{"formula": "a free-standing (100) film of 6 cation layers cut from rutile (P42/mnm) TiO2", "case": "2×2 cell, with 3 NH3 taken up on each face per 54 Å² cell", "xc": "r2SCAN+rVV10", "remark": "not checked against measurements; sensitive to the arrangement of H; the k-mesh can miss a band edge", "E_vac − E_VBM averaged over both surfaces [eV]": 5.01, "depth of the conduction band minimum below the vacuum level, averaged over both faces [eV]": 2.49, "calculated bandgap energy (counting any surface states) [eV]": 2.52}
{"formula": "WC-type tantalum nitride", "case": "aluminum substituting for tantalum", "xc": "RPBE", "remark": "not checked against measurements", "lowest eigenvalue of the elastic dipole tensor (positive for lattice expansion) [eV]": -3.9, "middle principal value of the elastic dipole tensor Pij (positive = expands the crystal) [eV]": -3.9, "largest principal value of the elastic dipole tensor (positive for lattice expansion) [eV]": -2.3}
{"formula": "clean (111) surface of rhodium", "case": "surface Rh atom (bonded to 9 Rh, and to Cl and Zr of the adsorbate; 0.1 Å above the adsorbate-free surface's top heavy atom; one of 3 alike) beside intact adsorbed ZrCl4, coverage 1.01 per nm²", "xc": "RPBE ΔSCF on r2SCAN+rVV10 geometries", "remark": "its lab check passed, but had no case like this", "Rh 3d5/2 BE (vs. EF, one-point calibration to experiment) [eV]": 306.91, "Rh 3d5/2 binding energy shift relative to the substrate peak [eV]": -0.31}
{"formula": "formation of cyclo[CCCHCHCCCHCH]* and H* from cyclo[CCCH2CHCCCHCH]* on the IrAl(110) facet with Al/Ir termination", "xc": "optB88-vdW//rev-vdW-DF2", "remark": "the same calculation in rev-vdW-DF2 missed its lab check", "activation energy from the adsorbed reactant [eV]": 1.25}